Cu2InBSe4 (I-4)
functional: derived from HSE06, and from the study of doping limits (r2SCAN+rVV10, against HSE06's band edges)
span between the two doping limits: 0.94 eV

BaCdS2 (Pnma)
functional: HSE06
computed least direct gap: 2.78 eV

Mo11NiSi24 (P1)
functional: r2SCAN
volume: 13.3 Å³ per atom

AlCu2InTe4 (I-4), Fe_Al center
functional: the study of a defect (r2SCAN+rVV10, against HSE06's band edges)
defect's formation energy in mid-gap, under the growth that favours it: 0.28 eV

YS2 (yttrium disulfide) (C2/m)
functional: r2SCAN
volume: 23.0 Å³ per atom

Co3Ga2Ge2 (R-3m)
functional: r2SCAN+rVV10
bulk modulus: 176 GPa

GeSc2Se4 (Fd-3m)
functional: r2SCANh
net magnetic moment: 0.00 μB per atom

Hf4GaSi (P4/mcc)
functional: r2SCAN
elongation of the equilibrium shape: 1
flatness of the equilibrium shape: 1.03
mean surface energy of the equilibrium shape: 2.131 J/m²
formation energy of a 5 nm particle: -0.312 eV per atom
sphericity of the equilibrium shape: 0.96